HSE06, intrinsic part, bands filled at 300 K predicts that SnAu2Ag3 in R32 has a spin Hall conductivity (HSE06) of 252 ħ/e S/cm and a HSE06 spin Hall conductivity with spin polarization parallel to the spin current of 60 ħ/e S/cm.

DFT-r2SCAN predicts that the (210) surface of RhIrB in Pnma has a surface formation energy of 2.1 J/m².

DFT-r2SCAN gives the (104) surface of Nb3Cu in P4/nmm a surface formation energy of 2.2 J/m².

DFT-r2SCAN gives V2ZrO6 in Cm a formation energy of -2.9 eV/atom.

DFT-r2SCAN gives Ba2YCu3O7 in Pmmm a theoretical density of 6.43 g/cc, a formation energy ΔEcp relative to the most competing phases of 9 meV per atom, a cohesive energy (E_coh) of 5.12 eV/atom and a Fermi-level density of states of 0.19 per eV per atom. In the lab, Ba2YCu3O7 (Pmmm) shows a density of 6.38 g/cm³ (theoretical (fully dense) density).

DFT-r2SCAN predicts that chalcopyrite AgAlS2 in I-42d has a theoretical density of 3.89 g/cc, a formation energy ΔEcp relative to the most competing phases of -79 meV per atom and a cohesive energy (E_coh) of 4.01 eV/atom. As measured, it has a density of 3.94 g/cm³ (chalcopyrite).

r²SCAN+rVV10 predicts that the (01-11) surface of α-CoI2 in P-3m1 has a surface formation energy of 0.3 J/m².

DFT-r2SCAN gives Hf2TaInC2 in P63/mmc an incompressibility of 173 GPa.

DFT-HSE06 predicts that BeGdCsTe3 in Cmcm has a calculated lowest direct bandgap of 2.15 eV.

r²SCAN+rVV10 predicts that Mg3ZnS4 in P-43m has a formation energy of -1.5 eV/atom.

DFT-r2SCAN gives a (20-1)-oriented alpha-Ga4GeO8 surface in C2/m an E_vac − E_VBM of 8.2 eV.

r²SCAN+rVV10 predicts that ordered Cd0.5Zn0.5GeP2 in I-4 has a net spin moment of 0.0 μB per atom.

AMSET without the carriers' screening of phonons (r²SCAN's bands fitted to HSE06's, with spin-orbit coupling) predicts that Ca3SnSe4 in P4/mmm has a fraction of hole scattering due to polar phonons in the pure crystal at 600 K of 98 %, a thermoelectric power factor (PF) anisotropy ratio, best/worst axis, with hole doping optimized for the best axis (AMSET, T = 600 K) of 1000, a maximum p-type power factor along the best axis at 600 K from AMSET of 13.1 μW/(cm K²), an AMSET-predicted p-type electrical conductivity at a carrier density of 10¹⁹ cm⁻³ and T = 600 K of 117 S/cm and a hole mobility at p = 10¹⁹ cm⁻³ and 600 K (AMSET) of 73 cm²/(V s).

optB86b-vdW gives Sr2RhGa in R3m a cell volume per atom of 32 Å³/atom.

DFT-r2SCAN gives HfSrN2 in P4/nmm a net spin moment of 0.0 μB per atom.

DFT-r2SCAN predicts that a (013)-oriented Mg4La3Si4 surface in Immm has a surface formation energy of 1.0 J/m².